At the HSE06 level, Li_Si in zinc-blende GeSi (remark: may be too deep) shows a transition level above valence band (0/-1) of 0.35 eV, a transition level below conduction band (0/-1) of 0.74 eV, a transition level above valence band (-1/-2) of 0.68 eV and a transition level below conduction band (-1/-2) of 0.42 eV. According to HISS, doubly H-occupied O vacancy in low-density a-InGaZnO4, ρ = 5.24 g cm⁻³ (remark: a learned potential made the glass; not checked against measurements) has a standard deviation over sites of the transition level (+2/0) of 0.13 eV and a standard deviation over sites of the transition level (+2/0, after any downhill hop at each charge) of 0.28 eV. According to transition-state theory on r2SCAN+rVV10, the reaction [C2H3O2]* + Ru(EtCp)2 → EtCp* + [C2H3O2]Ru(EtCp)* (Ru(EtCp)2 = bis(ethylcyclopentadienyl)ruthenium) at a full inhibitor layer of acetic acid (bound by AcOH + OH* → C2H3O2* + H2O; 6.7 per nm²), less one molecule per cell, on OH-terminated amorphous HfO2 (6.7 OH nm⁻²) (1.19 nm² surface unit cell, gas-phase pressure of 10 Pa) (remark: not checked against measurements; from a constrained structure, not a true saddle; one patch of a glass that a learned potential made; the final products' energy is unknown; with estimated vibrations) has a log10 of the net rate per site in s⁻¹, ignoring competing reactions (150 °C) of -49.1, a log10 of the net rate per site in s⁻¹, ignoring competing reactions (250 °C) of -40.1 and a log10 of the net rate per site in s⁻¹, ignoring competing reactions (350 °C) of -33.9. According to r2SCAN on r2SCAN+rVV10 geometries, a surface Si atom (bonded to F and 3 O; 1.9 Å below the surface's top heavy atom; one of 4 alike) of (101) facet of SiO2 in the α-cristobalite phase capped with 4.9 F per nm² has a Bader charge of Si (ground state) of 3.24 e and a Bader charge of Si (with the core hole, counting its charge) of 3.55 e. At the ωB97M-V/SMD//B3LYP-D4 level, the second saddle point on the path by which water, aided by H3PO4, cleaves the Si–O bond of the SiO2 model compound Si(OH)3-OSi(OH)F2 in aqueous solution (3 further explicit waters, etchant at 1 mol/L, associative path; at this point: H transfer) shows a Si-O Wiberg bond order (bond to the leaving group) of 0.52, an intrinsic atomic orbital charge on the central Si of 1.89 e and an intrinsic atomic orbital charge on the leaving O of -1.03 e. At the CCSD(T)//ωB97X-D3(BJ) level, gaseous SiH(OSiH3) (name: hydrido(siloxo)silicon) (remark: not checked against measurements) shows a vertical ionization energy of 9.05 eV, an adiabatic ionization energy of 8.42 eV, a vertical electron affinity of 0.40 eV, an adiabatic electron affinity of 0.67 eV and an anion vertical detachment energy of 0.90 eV. At the r2SCAN+rVV10 level, SiH2(NMe2)2 adsorbed on bare Ru(0001) (molecularly adsorbed at 0.99 per nm²) (remark: at best metastable, as a reacted form is lower in r2SCAN+rVV10) shows a shortest bond from adsorbate H to surface Ru of 2.10 Å, a largest change in C-H bond length on adsorption of 0.033 Å, a largest change in Si-N bond length on adsorption of 0.020 Å and a largest change in C-N bond length on adsorption of -0.015 Å. At the PBEsol level, Rh_4/ML-MoS2 (ML = monolayer) (most stable configuration found, no reaction with the surface) (remark: the same calculation in r2SCAN+rVV10 missed its lab check) shows a binding energy per atom against isolated adatoms (positive if bound) of 0.68 eV, an energy per atom relative to the bulk metal of 2.14 eV, a binding energy per atom against free atoms (positive if bound) of 4.53 eV and an energy to split into adsorbed clusters of 2 and 2 atoms of 1.20 eV. At the CCSD(T)//ωB97X-D3(BJ) level, the gas-phase dissociative electron attachment e⁻ + AsH2(CF3) → AsH2⁻ + CF3 (remark: not checked against measurements) shows a thermochemical threshold energy at 0 K of 1.47 eV. At the ωB97M-V/SMD//B3LYP-D4 level, the intermediate in the aqueous cleavage of the Ge-H bond of Ge(GeH3)3-H (a cluster model of germanium) by OH⁻ (3 further explicit waters, etchant at 1 mol/L, direct path with no adduct; at this point: with the bond broken and a new group on the center) shows an intrinsic atomic orbital charge on the central Ge of 0.44 e, an intrinsic atomic orbital charge on the leaving H of -0.55 e and a Ge-O Wiberg bond order (new bond) of 0.74. At the LAK on r2SCAN geometries level, an O atom (bonded to 2 Ga and 2 Zn at 1.88 to 2.09 Å) in non-crystalline Ga-Zn oxide of metal composition Ga:Zn = 1:2 (defect-free quenched configuration #2) (remark: such values missed their lab check; a learned potential made the glass) shows a quadrupole coupling C_Q of ¹⁷O of -1.66 MHz. According to RPA+rSE@PBEsol//r2SCAN+rVV10, Hf(NMe2)4 adsorbed on bare monoclinic ZrO2(-111) (molecularly adsorbed at 0.75 per nm²) (remark: not checked against measurements) has an adsorption energy (negative if bound) of -3.91 eV. At the rev-vdW-DF2 level, the decomposition of surface-bound CCCC to 2 surface-bound C2 fragments on the Rh(211) facet shows a C-C distance in the transition state (breaking bond) of 2.00 Å, a magnitude of the transition state's imaginary frequency (rigid slab) of 544 cm-1, a net Bader charge on the adsorbate in the transition state of -1.16 e and a zero-point correction to the forward barrier of -0.06 eV. At the r2SCAN level, the SnS-type GeS monolayer (subjected to -4% biaxial strain, after structural optimization of a polar input geometry) (remark: not checked against measurements) shows a theoretical band gap of 1.66 eV. At the LAK ΔSCF on r2SCAN geometries level, a Zn atom (neighbours O at 1.97, 1.97, 1.99 and 2.11 Å; nearest metal In at 3.09 Å) in amorphous In-Ga-Zn oxide (In:Ga:Zn = 3:1:1) (defect-free, quenched sample 3) (remark: not checked against measurements; a learned potential made the glass) shows a core-level Zn 2p binding-energy shift (relative to its element's mean in the defect-free film) of -0.02 eV. At the HSE06 on r2SCAN geometries level, a Ga atom (bonded to 5 O; 3.14 Å from the defect) at interstitial H (charge -1; as H on metal; nearest metals Ga at 1.5 Å, Ga at 2.7 Å, Ga at 2.9 Å, Ga at 3.1 Å and Ga at 3.4 Å) in Ga2O3 (amorphous) (remark: such values missed their lab check; a learned potential made the glass; usually not the lowest form at this charge) shows a quadrupole coupling C_Q of ⁷¹Ga of -6.8 MHz. At the HSE06 level, Cu_Si in disilicon dinitride oxide (space group No. 36) (charge -1, spin 1, about C1 symmetry, nucleus: Cu with 1 O at 1.82 Å and 3 N at 1.87 to 1.91 Å, part of the defect and with the most spin) (remark: transition-metal guests' couplings missed their lab check; much of the isotropic part may be the PAW potential's error; the orbital term is left out, and may be large) shows a principal ⁶³Cu hyperfine value (smallest in size) of -149 MHz, a principal ⁶³Cu hyperfine value (middle in size) of -199 MHz, a principal ⁶³Cu hyperfine value (largest in size) of -286 MHz and a core-polarization part of the isotropic ⁶³Cu hyperfine coupling of -141 MHz. At the ωB97X-D3(BJ) level, gaseous Ru(C2H4)(CO)2 (name: dicarbonyl(ethylene)ruthenium) shows a shortest Ru-C distance (center to ligand) of 1.789 Å, a longest Ru-C distance (center to ligand) of 2.152 Å, a C-Ru-C angle of 87 degrees, a smallest C-Ru-C2H4 angle of 98 degrees and a largest C-Ru-C2H4 angle of 139 degrees. According to scalar-relativistic PBE0, an isolated system of one neutral scandium atom and one neutral niobium atom (most stable electronic state found, E = 0 for the dissociated atoms) (remark: not checked against measurements) has an interaction energy (1.2 Å apart) of 45.69 eV, an interaction energy (1.3 Å apart) of 27.73 eV, an interaction energy (1.4 Å apart) of 16.08 eV, an interaction energy (1.5 Å apart) of 8.641 eV, an interaction energy (1.6 Å apart) of 4.057 eV and an interaction energy (1.8 Å apart) of 0.008 eV. At the a collision-limit estimate on r2SCAN-D4//PBE0-D3(BJ) level, the gas-phase reaction Os(CO)3 → Os(CO)2 + CO (remark: not checked against measurements; spin-orbit coupling is treated only roughly; a ground state's spin is unsure) shows a log10 of an upper bound on the high-pressure rate constant in s⁻¹ (200 °C) of -11.4, a log10 of an upper bound on the high-pressure rate constant in s⁻¹ (300 °C) of -6.5 and a log10 of an upper bound on the high-pressure rate constant in s⁻¹ (400 °C) of -3.1. At the r2SCAN-D4/SMD//B3LYP-D4 level, the aqueous cleavage of the Si-O bond of Si(OH)2F-OSi(OH)3 (a cluster model of SiO2) by HF with HCl (3 further explicit waters, etchant at 1 mol/L, its parts already together, associative path) (remark: this method missed its lab check) shows a Gibbs energy barrier at 25 °C (largest rise from the reactants or any minimum reached first) of 33.2 kJ/mol and a log10 of the Eyring rate per bond in s⁻¹ (25 °C, 1 mol/L of preassociated etchant) of 7.0. At the transition-state theory with Eckart tunneling on PW6B95-D3(BJ)//ωB97X-D3(BJ) level, the gas-phase reaction Hf(N(CH3)2)3Cp + SiH3NHSiH3 → Hf(N(SiH3)2)(N(CH3)2)3 + CpH (second reactant: a molecular model of an imide bridge; surface modeled: silicon nitride) (remark: not checked against measurements) shows a log10 of the rate constant in cm³ molecule⁻¹ s⁻¹ (100 °C, high-pressure limit) of -30.3, a log10 of the rate constant in cm³ molecule⁻¹ s⁻¹ (200 °C, high-pressure limit) of -27.4, a log10 of the rate constant in cm³ molecule⁻¹ s⁻¹ (300 °C, high-pressure limit) of -25.5 and a log10 of the rate constant in cm³ molecule⁻¹ s⁻¹ (400 °C, high-pressure limit) of -24.1. At the transition-state theory on r2SCAN+rVV10 level, tetrakis(dimethylamido)hafnium adsorbed on a full inhibitor layer of trimethoxy(propyl)silane (bound by Si(nPr)(OMe)3 → SiC6H15O3* + ½ H2; 1.8 per nm²), less one molecule per cell, on bare Pt(111) (1.67 nm² cell) (remark: not checked against measurements; with estimated vibrations) shows a Arrhenius activation energy of molecular desorption (250 °C) of 3.53 eV, a log10 of the prefactor of molecular desorption in s⁻¹ (250 °C) of 23.0, a log10 of the rate constant of molecular desorption in s⁻¹ (150 °C) of -19.1, a log10 of the rate constant of molecular desorption in s⁻¹ (250 °C) of -11.1 and a log10 of the rate constant of molecular desorption in s⁻¹ (350 °C) of -5.6. According to r2SCAN+rVV10, single-layer SnS with the SnS structure (+2% isotropic in-plane strain, all dipoles reversed in unison, cell fixed along the path) (remark: not checked against measurements) has a switching barrier of 126.82 meV per 4-atom cell.